First-principles data

Task: estimate the HSE06 on r2SCAN geometries result for a Zn atom (bonded to 4 O; 3.84 Å from the defect) at interstitial H (charge -1; as a hydroxyl; nearest metals Ga at 2.4 Å, Zn at 2.6 Å, In at 3.0 Å, Ga at 3.1 Å and Ga at 3.5 Å) in amorphous indium gallium zinc oxide with an atomic ratio of In:Ga:Zn = 1:2:1 (remark: such values missed their lab check; a learned potential made the glass; it may ionize in a larger cell; metals trap two of the electrons, and in HSE06 such forms are almost never as stable as charge +1).
Answer: ⁶⁷Zn quadrupole coupling constant (C_Q) -11.1 MHz

Q: What does HSE06-D3(BJ)//r2SCAN+rVV10 give for the etch step *Al + *OH + HF(g) + NH3(g) → *Al-F + H2O(g) + NH3(g) (HF turning OH into H2O, with NH3 as the proton's relay) on α-Al2O3(1-102) covered by 4.1 terminal OH and 4.1 bridging OH groups per nm² (A_cell = 1.22 nm²) (remark: not checked against measurements; a barrierless path may exist; a better way to the gas may need less; a higher saddle may lie on the way; the saddle covers only a later part of the step)?
A: The overall energy barrier (largest increase from any state to a subsequent one, including desorption) is 2.65 eV.

Q: What does DFT (r2SCAN) give for a complex of an aluminum-on-titanium substitution and an interstitial hydrogen atom in tetragonal SrTiO3 (charge 0, C1 but nearly Cs symmetry, atom: the defect's Al, with 6 O and 1 H as neighbours) (remark: the perfect host has unstable modes in r2SCAN)?
A: The on-site force constant along the stiffest axis (all other atoms fixed) is 20.9 eV/Å², the on-site force constant along the intermediate principal axis (all other atoms fixed) is 16.0 eV/Å² and the self-force constant along the softest principal axis with the rest of the lattice frozen is 14.9 eV/Å².

Q: What does PBEsol on HSE06 geometries give for F on O's site next to N on O's site in monoclinic ZrO2 in P21/c (charge -1, spin 1/2, on the O site with 4 Zr at a mean 2.21 Å and the O site with 3 Zr at a mean 2.09 Å, about C1 symmetry, nucleus: Zr with 7 O at 2.06 to 2.30 Å, 5.7 Å from the atom with the most spin) (remark: hardly checked against measurements for such a metal; the orbital term is left out, and may be large; the isotropic part lacks core polarization)?
A: The ⁹¹Zr dipolar hyperfine term T (A∥ = a_iso + 2T) is 0.70 MHz.

Task: estimate the rev-vdW-DF2 result for Cu(hfac)(vtms) adsorbed on Al/Cu-terminated θ-CuAl2(101) (hfac: hexafluoroacetylacetonate, vtms: vinyltrimethylsilane, SiC5H12) (remark: some starts fell apart, so it may be short-lived).
Answer: longest intra-adsorbate C-Si bond length 1.89 Å, longest intra-adsorbate O-C bond length 1.36 Å, length of the Cu–O bond in the adsorbed state 2.09 Å and longest intra-adsorbate C-F bond length 1.37 Å

Task: estimate the optB88-vdW//rev-vdW-DF2 result for the reaction Mo(HN(CH3)2)(N(CH3)2)2(NH2)* → Mo(N(CH3)2)2(NH2)* + HN(CH3)2* on Mo/N-terminated β-Mo2N(001) (remark: the same calculation in rev-vdW-DF2 missed its lab check; the program warned about an electronic state; only an estimate, as no saddle converged).
Answer: activation energy from the adsorbed reactant 0.82 eV

Task: estimate the PBEsol on rescaled r2SCAN geometries result for the Ru_Al-H_i pair in cubic Al in Fm-3m (cell with 108 lattice sites, defect–defect distance 3.34 Å, 3 bridging host atoms, H 6-fold coordinated to Al) (remark: not checked against measurements).
Answer: binding energy (positive for attraction) -0.025 eV

Q: What does LAK on r2SCAN geometries give for an O atom (bonded to 2 In and 1 Ga; 3.48 Å from the defect) at interstitial H (charge -1; as a hydroxyl; nearest metals Ga at 2.3 Å, Ga at 2.4 Å, In at 2.6 Å, In at 2.8 Å and Ga at 3.0 Å) in amorphous oxide of In and Ga in the atomic ratio 2:1 (remark: such values missed their lab check; a learned potential made the glass; it may ionize in a larger cell; metals trap two of the electrons, and in HSE06 such forms are almost never as stable as charge +1; includes a lasting rearrangement of the glass)?
A: The oxygen-17 quadrupolar coupling C_Q is 5.42 MHz.

Task: estimate the G0W0@ωB97X-D3(BJ)//ωB97X-D3(BJ) result for gaseous AsCl2(SH) (name: dichloro(sulfanyl)arsine) (remark: not checked against measurements).
Answer: ionization energy of occupied level 10, counted from the highest, degenerate levels grouped 23.5 eV, ionization energy of occupied level 11, counted from the highest, degenerate levels grouped 25.1 eV and ionization energy of occupied level 12, counted from the highest, degenerate levels grouped 26.4 eV

Task: estimate the LAK + Landauer transport result for Ni solute at the (11-24)[1-100] STGB in hcp Ru (sitting substitutionally on Ru positions, solute excess counted as 1.55 solute atoms per nm²) (remark: the same calculation in r2SCAN missed its lab check on pure metals' clean boundaries; may not be converged).
Answer: increase in resistance-area product over the clean boundary -0.004 fΩ m², resistance-area product 0.745 fΩ m², electron reflection coefficient R (mean) 56.9 % and Landauer conductance per unit cross-sectional area 0.7630 ×10¹⁵ S/m²

Task: estimate the r2SCAN with half a core hole result for an O atom (neighbours Ga at 1.87 Å (which has 4 O), Ga at 1.94 Å (5 O), In at 2.29 Å (6 O)) in amorphous indium gallium zinc oxide with an atomic ratio of In:Ga:Zn = 2:3:1 (melt-quench model no. 5, without defects, 1 eV smearing, energy calibration from the experimental ZnO peak position) (remark: not checked against measurements; a learned potential made the glass).
Answer: oxygen K-edge photoabsorption cross section at peak 1 of 4 1.26 Mb, oxygen K-edge photoabsorption cross section at peak 2 of 4 0.85 Mb, O K-edge XAS peak height (absolute cross section, 3rd of 4 peaks) 0.91 Mb and oxygen K-edge X-ray absorption cross section at peak 4 of 4 0.46 Mb

Q: What does DFT (r2SCAN) give for an As vacancy with 2 added H near the interface of Al2O3 on As-terminated In0.5Ga0.5As(001) (d = 1.1 Å into In0.5Ga0.5As, interface 1: upper As-term. In0.5Ga0.5As(001)/Al2O3) (remark: one site in one model; the passivant doesn't stay bonded at the defect; its depth differs with its charge; not checked against measurements)?
A: The passivation energy gain relative to 2 free H atoms (positive = bound), for charge +3 both with and without the added atoms is 3.91 eV and the passivation energy gain relative to 2 free H atoms (positive = bound), for charge +2 both with and without the added atoms is 4.02 eV.